First-principles data

With AM05, we obtain for a sheet of TiSe2 (on the lattice of SnSe2) an electron affinity χ of 5.40 eV.

Calculations on a 2D slab of AsP with HSE06@PBE yield an electron affinity χ of 3.64 eV.

Calculations on a sheet of InTe with HSE06@PBE yield an electron affinity χ of 3.84 eV.

Calculations on a sheet of Mg2Br3Cl with GGA-PBEsol yield an electron affinity χ of 3.19 eV.

Calculations on a 2D slab of Sb2SSeI2 (biaxially strained in plane by +1.5%) with PBE+D3 yield an electron affinity χ of 4.39 eV.

Calculations on a sheet of CuBr with DFT-LDA yield an electron affinity χ of 3.27 eV.

Calculations on a 2D slab of PbSe (-1% in-plane uniaxial strain perpendicular to the shortest lattice vector) with HSE yield an electron affinity χ of 3.04 eV.

With r²SCAN, we obtain for a sheet of Sb2SeTe2 (+3% uniaxial strain along a shortest lattice vector) an electron affinity χ of 4.58 eV.